r2SCAN+rVV10 gives a surface Cu atom (bonded to O, and to F of the adsorbate; 1.1 Å below the adsorbate-free surface's top heavy atom; one of 4 alike) beside reacted NF3 (split into NO (with O from the slab, with no bond to the surface) and 3 × F (on Cu)) on bare Cu2O(111) (coverage 0.81 per nm²) (remark: another termination may be more stable; the surface is metastable, as it has a lower form; includes a rearrangement of the slab; other products may be lower) a bond length Cu-O of 1.90 Å and a bond length Cu-F (to the adsorbate) of 2.01 Å.